compound  symmetry  system  theory  remark  result
SrPtNiGa2  P4/nmm  -  r2SCAN+SOC  -  density of states within about 0.4 eV of the Fermi level 0.499 states/eV per atom
ScAg2In  Fm-3m  -  DFT-PBEsol  doubtful  density of states within about 0.4 eV of the Fermi level 0.446 states/eV per atom
Sr2Ni4MgZn5 intermetallic  Cmmm  -  BLYP  -  density of states within about 0.4 eV of the Fermi level 0.537 states/eV per atom; energy of mixing from SrNi2Zn3 and SrNi2Mg3 in the P6/mmm structure -6.357 meV/atom
Ge4Sn3Si3C6  Cm  -  DFT-HSE06  -  density of states within about 0.4 eV of the Fermi level 0.042 states/eV per atom
palladium telluride (Pd7Te)  Fm-3m  -  vdW-DF  -  density of states within about 0.4 eV of the Fermi level 1.282 states/eV per atom
strontium copper oxide (SrCu7O12)  Im-3  point defect F_O, on 1 of 24 sublattice sites  DFT-HSE06  doubtful: the cells may differ in a second way, such as a distortion that only some of them made, so their differences needn't come from the stated change  density of states within about 0.4 eV of the Fermi level 0.108 states/eV per atom
Ti4Co7Ge6  Im-3m  Li substituting for Ti, 1 in 8  r2SCAN+SOC  -  density of states within about 0.4 eV of the Fermi level 0.513 states/eV per atom
Ba9SrCa2 intermetallic  P4/mmm  point defect Ca_Ba^× (site 1 of 4), cell size N_atoms = 24  WC  -  density of states within about 0.4 eV of the Fermi level 1.140 states/eV per atom
Ta2WCN2  P1  S substituting for N (site 2 of 2), 1 in 12  mBEEF  -  density of states within about 0.4 eV of the Fermi level 0.203 states/eV per atom
bismuth gallium tin telluride (BiGaSnTe)  R3m  point defect Si_Sn, on 1 of 7 sublattice sites  MS0  -  density of states within about 0.4 eV of the Fermi level 0.095 states/eV per atom
LaCu2Al3 intermetallic  P6/mmm  point defect Vac_La^×, cell size N_atoms = 72  SOGGA  -  density of states within about 0.4 eV of the Fermi level 0.334 states/eV per atom
Pd7Cu3 intermetallic  C2/m  -  r2SCAN+D3(BJ)  -  density of states within about 0.4 eV of the Fermi level 0.938 states/eV per atom
TiV2  Fd-3m  Nb substituting for Ti, 1 in 8  DFT-PBEsol  -  density of states within about 0.4 eV of the Fermi level 1.969 states/eV per atom
MnFePd3Ni3 intermetallic  P4mm  point defect Ag_Mn, on 1 of 4 sublattice sites  WC  -  density of states within about 0.4 eV of the Fermi level 0.800 states/eV per atom; spin polarisation near the Fermi level -36.30 %; net spin moment of the cell 34.03 μB; largest spin moment on one atom 3.652 μB
1T-PtSe2  P-3m1  point defect Zr_Pt, on 1 of 9 sublattice sites  MS1  -  density of states within about 0.4 eV of the Fermi level 0.198 states/eV per atom
Ru4IrCo5 intermetallic  P3m1  point defect Cu_Co (site 1 of 5), x_Cu = 20%  DFT-PBEsol  -  density of states within about 0.4 eV of the Fermi level 0.951 states/eV per atom; spin polarisation near the Fermi level -21.65 %; net spin moment of the cell 6.181 μB; largest spin moment on one atom 1.702 μB
body-centered cubic Mo  -  point defect Sr_Mo, x_Sr = 6.25%  DFT (LDA)  -  density of states within about 0.4 eV of the Fermi level 0.639 states/eV per atom
magnesium cobalt silicide (Mg3Co4Si4)  I-43m  -  MS-B86bl  -  density of states within about 0.4 eV of the Fermi level 0.420 states/eV per atom
α-Cu3V2O8  -  point defect Fe_V, on 1 of 4 sublattice sites  DFT-PBEsol  doubtful: the cell isn't fully relaxed  density of states within about 0.4 eV of the Fermi level 0.403 states/eV per atom; spin polarisation near the Fermi level 5.67 %; net spin moment of the cell 0.955 μB; largest spin moment on one atom 0.830 μB
Mg3Ni8Sn intermetallic  Cm  -  DFT-PBEsol  -  density of states within about 0.4 eV of the Fermi level 0.967 states/eV per atom
yttrium palladium antimonide (YPd2Sb)  P63/mmc  -  EV93  -  density of states within about 0.4 eV of the Fermi level 0.556 states/eV per atom
yttrium rhodium aluminum germanide (YRhAl4Ge2)  R-3m  point defect Al_Ge^×, cell size N_atoms = 32  DFT-PBEsol  -  density of states within about 0.4 eV of the Fermi level 0.299 states/eV per atom
TiCu2Al  Fm-3m  In substituting for Al, 1 in 8  r2SCAN-L  -  density of states within about 0.4 eV of the Fermi level 0.465 states/eV per atom
Hf2Si  I4/mcm  -  rMS-RPBEl  -  density of states within about 0.4 eV of the Fermi level 0.451 states/eV per atom
Ti3Ir intermetallic  Immm  point defect Ti_Ir^×, cell size N_atoms = 36  DFT-HSE06  -  density of states within about 0.4 eV of the Fermi level 0.755 states/eV per atom
Nb4RhPt3 intermetallic  P4/mmm  point defect Zr_Nb (next to 4 Nb and 8 Pt), on 1 of 16 sublattice sites  DFT-HSE06  -  density of states within about 0.4 eV of the Fermi level 0.517 states/eV per atom
Ta2Nb4CN5  P-6m2  O substituting for N (site 1 of 3), 1 in 20  r2SCAN+D3(BJ)  -  density of states within about 0.4 eV of the Fermi level 0.235 states/eV per atom
YRhAuAg intermetallic  Pmmm  point defect Hg_Au, on 1 of 8 sublattice sites  DFT-r2SCAN  doubtful  density of states within about 0.4 eV of the Fermi level 0.295 states/eV per atom
magnesium platinum gallium silicide (Mg4Pt2GaSi)  P-6m2  point defect Vac_Pt^× (next to 3 Ga), cell size N_atoms = 32  DFT-HSE06  -  density of states within about 0.4 eV of the Fermi level 0.174 states/eV per atom
filled skutterudite Co4SnSb12  -  -  r2SCAN+rVV10  -  density of states within about 0.4 eV of the Fermi level 0.314 states/eV per atom
tantalum vanadium rhenium silicide (Ta2V3Re6Si)  Amm2  -  DFT-r2SCAN  -  density of states within about 0.4 eV of the Fermi level 0.422 states/eV per atom; energy of mixing from V5Re6Si and Ta5Re6Si in the Cmmm structure 41.06 meV/atom
cobalt palladium arsenide (CoPd5As)  P4/mmm  -  optPBE-vdW  -  density of states within about 0.4 eV of the Fermi level 0.744 states/eV per atom; largest spin moment on one atom 2.136 μB